Calculated properties

Crystal; Case; Theory; Remark; Result
gaseous Si(NEtMe)(OMe)3; name: (ethylmethylamino)trimethoxysilane; PBE0-D3(BJ)//ωB97X-D3(BJ); not checked against measurements; "vertical ionisation energy (VIE) 8.12 eV; adiabatic ionization energy 7.44 eV"
gaseous InF2Cl; name: chlorodifluoroindium; B2GP-PLYP-D3(BJ)//ωB97X-D3(BJ); not checked against measurements; "vertical ionisation energy (VIE) 12.52 eV; adiabatic ionization energy 11.70 eV; electron affinity (vertical) 1.34 eV; EA (adiabatic) 2.46 eV; vertical detachment energy (VDE) of the anion 3.54 eV"
gaseous Fe(CO)4; name: tetracarbonyliron; CCSD(T)//ωB97X-D3(BJ); "not checked against measurements; a ground state's spin is unsure"; vertical ionisation energy (VIE) 8.18 eV
gaseous InH3(PH3); name: trihydrido(phosphine)indium; PBE0-D3(BJ)//ωB97X-D3(BJ); not checked against measurements; "vertical ionisation energy (VIE) 9.59 eV; IE_ad (cation made up of loosely associated fragments) 7.30 eV; AEA (anion consists of loosely bound fragments) 0.28 eV; vertical photodetachment energy of the anion (loosely associated fragments) 1.33 eV"
gaseous OsF3; name: osmium trifluoride; CCSD(T)//ωB97X-D3(BJ); not checked against measurements; "vertical ionisation energy (VIE) 10.37 eV; adiabatic ionization energy 9.77 eV; electron affinity (vertical) 2.27 eV; EA (adiabatic) 2.75 eV"
gaseous TaCl5(py); name: pentachloro(pyridine)tantalum; r²SCAN-D4//ωB97X-D3(BJ); not checked against measurements; "vertical ionisation energy (VIE) 9.49 eV; adiabatic ionization energy 9.26 eV; electron affinity (vertical) 1.97 eV; EA (adiabatic) 2.17 eV; vertical detachment energy (VDE) of the anion 2.38 eV"
gaseous SiHMe(OEt); name: ethoxohydrido(methyl)silicon; B2GP-PLYP-D3(BJ)//ωB97X-D3(BJ); not checked against measurements; "vertical ionisation energy (VIE) 7.46 eV; adiabatic ionization energy 6.28 eV; electron affinity (vertical) 0.27 eV; EA (adiabatic) 0.94 eV; vertical detachment energy (VDE) of the anion 1.69 eV"
gaseous TiMeF; name: fluoro(methyl)titanium; PBE0-D3(BJ)//ωB97X-D3(BJ); not checked against measurements; "vertical ionisation energy (VIE) 7.43 eV; adiabatic ionization energy 7.21 eV; electron affinity (vertical) 0.60 eV; EA (adiabatic) 0.63 eV; vertical detachment energy (VDE) of the anion 0.66 eV"
gaseous CF3CHF; name: 1,2,2,2-tetrafluoroethyl radical; CCSD(T)//ωB97X-D3(BJ); not checked against measurements; "vertical ionisation energy (VIE) 10.33 eV; electron affinity (vertical) 0.63 eV; vertical detachment energy (VDE) of the anion 2.35 eV"
gaseous SnMe3(NEt2); name: (diethylamido)trimethyltin; r²SCAN-D4//ωB97X-D3(BJ); not checked against measurements; "vertical ionisation energy (VIE) 7.14 eV; adiabatic ionization energy 6.63 eV"
gaseous Ru(N2); name: (dinitrogen)ruthenium; B2GP-PLYP-D3(BJ)//ωB97X-D3(BJ); not checked against measurements; "vertical ionisation energy (VIE) 7.34 eV; adiabatic ionization energy 7.12 eV; electron affinity (vertical) 0.85 eV; EA (adiabatic) 0.95 eV; vertical detachment energy (VDE) of the anion 0.94 eV"
gaseous Zr(OtBu)2; name: bis(tert-butoxo)zirconium; PBE0-D3(BJ)//ωB97X-D3(BJ); not checked against measurements; "vertical ionisation energy (VIE) 5.60 eV; adiabatic ionization energy 5.40 eV; electron affinity (vertical) 0.26 eV; EA (adiabatic) 0.57 eV; vertical detachment energy (VDE) of the anion 0.63 eV"
gaseous TiMe2; name: dimethyltitanium; B2GP-PLYP-D3(BJ)//ωB97X-D3(BJ); not checked against measurements; "vertical ionisation energy (VIE) 6.86 eV; adiabatic ionization energy 6.70 eV; electron affinity (vertical) 0.35 eV; EA (adiabatic) 0.41 eV; vertical detachment energy (VDE) of the anion 0.40 eV"
gaseous NF2; name: nitrogen difluoride; PBE0-D3(BJ)//ωB97X-D3(BJ); not checked against measurements; "vertical ionisation energy (VIE) 12.24 eV; adiabatic ionization energy 11.70 eV; electron affinity (vertical) 0.28 eV; EA (adiabatic) 0.82 eV; vertical detachment energy (VDE) of the anion 1.42 eV"
gaseous C2H5Cl; name: chloroethane; B2GP-PLYP-D3(BJ)//ωB97X-D3(BJ); -; "vertical ionisation energy (VIE) 11.02 eV; adiabatic ionization energy 10.81 eV"
gaseous ZrCp; name: (cyclopentadienyl)zirconium; ωB97M-V//ωB97X-D3(BJ); "not checked against measurements; a ground state's spin is unsure"; "vertical ionisation energy (VIE) 5.34 eV; adiabatic ionization energy 5.34 eV"